Simulation summary

With HSE06, we obtain for a Ti_La center in hexagonal lanthanum(III) oxide (charge 0, spin 1/2, about Cs symmetry, nucleus: La with 7 O at 2.34 to 2.73 Å, 3.42 Å from the atom with the most spin, mean of 2 alike) (remark: hardly checked against measurements for such a metal; the isotropic part lacks core polarization) a lanthanum-139 principal hyperfine constant closest to zero of 1.87 MHz, an intermediate-magnitude principal value of the ¹³⁹La hyperfine tensor of 2.15 MHz and a ¹³⁹La A-tensor principal component (largest in magnitude) of 2.36 MHz.
Calculations on an In atom (bonded to 6 O; 3.27 Å from the defect) at an O vacancy holding two H (charge +2; as one H on metal and a hydroxyl; the missing O was bonded to 2 In and 2 Ga; nearest metals Ga at 1.8 Å, In at 2.4 Å, Ga at 2.4 Å, In at 2.4 Å and Ga at 3.4 Å) in amorphous In-Ga-O with In:Ga = 3:1 with r2SCAN (remark: such values missed their lab check, which had only other elements; a learned potential made the glass) yield a ¹¹⁵In quadrupolar coupling constant C_Q of 261 MHz and an asymmetry parameter η of the electric field gradient tensor of 0.40.
With r2SCAN, we obtain for interstitial Cu at the core of the 30° Shockley partial dislocation with As core atoms in cubic aluminum arsenide [No. 216] (Burgers vector 1/6⟨112⟩, line along ⟨110⟩, glide plane (111), core structure: glide set, with its core atoms paired along the line, one defect per 16.1 Å of line) a Cu nearest-neighbour distance at the dislocation core (q = -1) of 2.32 Å, a Löwdin atomic charge of Cu at the dislocation core (defect charge state -1) of 0.67 e, a distance of the lowest-energy site from the dislocation core centre, charge state -1 of 1.0 Å and a Voronoi excess volume, before segregation, of its most favourable core site at charge -1 of 2.9 %.
Calculations on Mg/Ta co-substituted Pca2₁ Hf0.5Zr0.5O2 (Mg on 6.25% of cation sites, Ta on 12.5% of cation sites) (stress-free, one quasi-random Hf13Zr13Ta4Mg2O64 cell, uniform polarization reversal with oxygen crossing the cation planes, through Pbcm) with HSE06 on r2SCAN+rVV10 geometries (remark: not checked against measurements) yield a ΔEsw (switching barrier) of 182.7 meV per formula unit.
Calculations on Cl2 adsorbed on bare Ni(111) (coverage 1.20 per nm², reacted: split into 2 × Cl (on Ni), 1 Cl-Cl bond opened) with vdW-DF2 (remark: the same calculation in r2SCAN+rVV10 missed its lab check) yield an energy of reactive adsorption from the gas phase, negative for exothermic adsorption of -3.83 eV.
Calculations on Ir migration by the vacancy mechanism in NbSi2 [P6222] (on Nb's site, paired with a vacancy of Nb, rich limits set by the pure elements or spontaneous vacancies, ignoring other compounds) with RPBE on r2SCAN geometries (remark: the same calculation in r2SCAN missed its lab check; an upper bound; diffusion in real samples may be far faster) yield a Q with thermal equilibrium vacancies (Nb-rich limit) of 7.94 eV and a Q with thermal equilibrium vacancies (Si-rich limit) of 6.36 eV.
With ωB97X-D3(BJ), we obtain for gaseous Mo(PH3)⁻ (sextet, in loosely held pieces, anion of: (phosphine)molybdenum) an energy of zero-point vibrations of 0.663 eV, a lowest harmonic vibrational wavenumber of 38 cm-1 and a highest ν_harm of 2447 cm-1.
Calculations on C on O's site next to a vacancy of O in beta-Ga2O3 [C2/m] (on the O site with 3 Ga neighbours at a mean 1.91 Å and the O site with 4 Ga neighbours at a mean 2.01 Å, net spin 1 μB at charge +1 and 0 μB at charge 0, in a metastable form at charge 0) with HISS (remark: one charge is never the lowest (negative U); such values missed their lab check) yield a vertical electron photoionization energy of the defect in charge state 0 of 2.17 eV.
Calculations on the As_Ge–V_Ge center in rutile germanium oxide (charge -2, spin 1/2, about C1 symmetry, nucleus: O with 2 Ge at 1.91 to 1.92 Å, with the most spin) with r2SCAN on HSE06 geometries (remark: in a test radical the isotropic part was over 25% off the all-electron value) yield an isotropic hyperfine parameter a for ¹⁷O of -95.6 MHz and an anisotropic ¹⁷O hyperfine coupling constant b (A∥ = a + 2b) of -120 MHz.
With r2SCAN, we obtain for layered hexagonal (held flat) Al0.67Sc0.33N with C on 2.08% of the anion sites and O on 2.08% of the anion sites (stress-free, one quasi-random Al32Sc16CN46O cell) (remark: the same calculation in HSE06 missed its lab check) a computed electronic band gap (counting any defect levels) of 1.52 eV.
With HSE06 on r2SCAN geometries, we obtain for germanium-doped AlSb (F-43m) with a dopant concentration of 5.4×10²⁰ atoms/cm³ (3.12% of the antimony replaced) (periodic array of neutral dopants, at the undoped r2SCAN+rVV10 lattice, no spin-orbit coupling) (remark: this method missed its lab check) a computed host band gap change from the same number of free holes alone (jellium countercharge, no dopant atoms) of 0.001 eV, an optical effective mass of the undoped host with the same number of holes in a jellium background of 0.412 mₑ and an unscreened Drude plasma frequency of the pure host with equivalent jellium-compensated hole doping of 1.34 eV.
With HSE06 on r2SCAN geometries, we obtain for interstitial argon atom at a 30° Shockley partial dislocation in cubic silicon [No. 227] (Burgers vector 1/6⟨112⟩, line along ⟨110⟩, glide plane (111), core structure: glide set, with its core atoms paired along the line, one defect per 15.4 Å of line) (remark: not checked against measurements) a thermodynamically stable defect charge state at the core, midgap Fermi level of 0.00 e, a ground-state charge of the defect in bulk material away from the dislocation, EF at the middle of the band gap of 0.00 e, a bulk defect level (+2/+1) above Ev of 0.14 eV and a bulk defect level (+1/0) above Ev of 0.29 eV.
Calculations on the band of the symmetric C-H stretch of CH3 bonded to Si (the lower in wavenumber of 2 such; one mode per cell) at the reacting site after the step O-H* + HfCl4 → O-HfCl3* + HCl on SiO2(101) (α-cristobalite) terminated by 2.4 OH and 2.4 trimethylsilyloxy groups per nm² (1.6 nm² cell) with PBEsol (remark: such values missed their lab check in r2SCAN+rVV10; one of several forms of this termination; the product may have lower forms) yield a band position (harmonic approximation) of 2874 cm-1.
With HSE06, we obtain for Sc on Hf's site in HfSiO4 [I41/amd] (charge 0, spin 1/2, about C1 symmetry, nucleus: O with 1 Si at 1.59 Å, 1 Hf at 2.16 Å and 1 Sc at 2.31 Å, 2.52 Å from the atom with the most spin) (remark: a lower, rearranged state exists) a ¹⁷O principal hyperfine coupling constant (smallest in magnitude) of 4.25 MHz, a ¹⁷O HFC principal value Aii (second largest in magnitude) of 4.43 MHz, a ¹⁷O principal hyperfine coupling constant (largest in magnitude) of -27.3 MHz and a core spin-polarisation contribution to A_iso(¹⁷O) of 8.65 MHz.
With PBEsol on r2SCAN geometries, we obtain for a Ge_Nb center in tetragonal niobium trialuminide [No. 139] (remark: not checked against measurements) a solution energy of Ge relative to bulk Ge and bulk Nb of 3.72 eV.
With r2SCAN ΔSCF, we obtain for the Ga_In–N_O center in bixbyite indium sesquioxide [No. 206] (charge +1, on the In site with 6 O at 2.13 to 2.23 Å, atom: O with 1 N at 1.56 Å and 2 In at 2.23 to 2.26 Å, 1.6 Å from the defect) (remark: such values missed their lab check) an O 1s BE shift vs. pristine crystal of 1.40 eV, an initial-state contribution to the O 1s core-level shift relative to the perfect crystal of 1.41 eV and a ΔEB(O 1s) due to final-state effects (vs. the pristine host) of -0.01 eV.
With binary-encounter-Bethe (BEB) theory on G0W0 levels//ωB97X-D3(BJ), we obtain for gaseous Zr(NHMe)4 (name: tetrakis(methylamido)zirconium) (remark: not checked against measurements) a peak electron-impact TICS of 29.4 Å² and an energy of the electron-impact ionisation cross-section maximum of 72 eV.
With DD-r2SCAN, we obtain for Al on Ga's site next to Li on Ga's site in wurtzite GaN [P63mc] (net spin 1 μB at charge -1 and 0 μB at charge -2) a (2−/1−) level relative to the valence band maximum of 1.45 eV and a (2−/1−) level's depth below the conduction band minimum of 2.24 eV.
Calculations on the band of the rock of CH2 bonded to C and three Mo (one mode per cell) at the reacting site before the step Et* → CH2=CH2* + H* (earlier: Et is adsorbed alone) on clean Mo(110) (1.1 nm² cell) with PBEsol (remark: such values missed their lab check in r2SCAN+rVV10) yield a band position (harmonic approximation) of 654 cm-1.
With TASK on r2SCAN geometries, we obtain for BP (F-43m) with C on 6.25% of the P sites (2.7×10²¹ cm⁻³) (periodic array of neutral dopants, at the undoped r2SCAN lattice, no spin-orbit coupling) (remark: the same calculation in HSE06 missed its lab check) a computed doping-induced change in the separation of the host-like conduction and valence band edges of 0.015 eV.
With ωB97M-V without VV10//ωB97X-D3(BJ), we obtain for gaseous GaCl2(iPr-amd) (name: dichloro(N,N'-diisopropylacetamidinato)gallium) a dipole moment of 6.37 D.
Calculations on the N_O–W_Hf center in HZO [No. 7] (polar orthorhombic phase, Hf and Zr in alternate (001) planes, charge -1, spin 1, on the O site with 2 Hf and 2 Zr at a mean 2.19 Å, about C1 symmetry, nucleus: Hf with 7 O at 2.05 to 2.27 Å, 3.53 Å from the atom with the most spin) with DD-PBE0 on HSE06 geometries yield a spin density integrated over the atom's Voronoi cell of 0.004 electrons.
Calculations on randomly placed Cu atoms on Ta sites in Ta2N [P-3m1] (12.1 per 100 lattice sites, or 18% of the Ta sites) with PBEsol yield an rms displacement u_rms of atoms from their lattice sites of 0.18 Å and a largest principal strain against the perfect crystal at equal volume, in any cell, uncertain by up to 2 points of 2.5 %.
With HSE06-D3(BJ)//r2SCAN+rVV10, we obtain for the reaction Co* + 2 Cl* + 2 THF(g) → CoCl2(THF)2(g) at the added Co atom (originally bonded to 4 Cl) on CoCl2(10-14) with an extra CoCl2 formula unit (1.49 nm² cell) (remark: not checked against measurements) an overall reaction energy per atom removed of -0.54 eV.